Crystal  Space group  Functional  Bulk modulus [GPa]
tetragonal Mg-Ga-Sn compound Mg6GaSn  P4/mmm  SevenNet-0 (machine-learned potential)  40
hexagonal GeNi3Si2Ti3  P-6  MACE-MPA-0 (machine-learned potential)  167